Simulation summary

HSE06 ΔSCF on r2SCAN+rVV10 geometries run on ZrO₂(1̄11) (monoclinic, hydroxylated, bridging OH at 4.5 nm⁻²), C atom (bonded to 2 H, C and S) of intact adsorbed HexSH, coverage 0.75 per nm² (remark: its lab check passed, but had no case like this; at best metastable, as a reacted form is lower) finished: core-level C 1s binding energy (from the vacuum level of the adsorbate-free surface, calibrated to one measured line) = 290.36 eV
HSE06 ΔSCF on r2SCAN+rVV10 geometries run on bare (001) surface of monoclinic HfO₂, C atom (bonded to 3 H and C; one of 3 alike) of intact adsorbed GaEt3, coverage 0.95 per nm² (remark: its lab check passed, but had no case like this; the surface is metastable, as it has a lower form) finished: core-level C 1s binding energy (from the vacuum level of the adsorbate-free surface, calibrated to one measured line) = 289.81 eV
r2SCAN ΔSCF on r2SCAN+rVV10 geometries run on bare amorphous InGaZnO4, C atom (in a molecule with no bond to the surface; bonded to 2 F and 2 C; one of 4 alike) of intact adsorbed octafluorocyclobutane, coverage 0.86 per nm² (remark: its lab check passed, but had no case like this; one small patch, and a learned potential made the glass) finished: core-level C 1s binding energy (from the vacuum level of the adsorbate-free surface, calibrated to one measured line) = 296.39 eV
r2SCAN ΔSCF on r2SCAN+rVV10 geometries run on hydroxyl-covered anatase TiO₂(001) with a terminal OH density of 4.7 × 10¹⁴ cm⁻², C atom (in C11H24N3Zr; bonded to H, 2 C and Zr; one of 5 alike) of reacted ZrCp(NMe2)3 (turned into C11H24N3Zr (with H from the slab, on O)), coverage 0.78 per nm² (remark: its lab check passed, but had no case like this; the real surface's full reconstruction is left out; other products may be lower) finished: core-level C 1s binding energy (from the vacuum level of the adsorbate-free surface, calibrated to one measured line) = 289.71 eV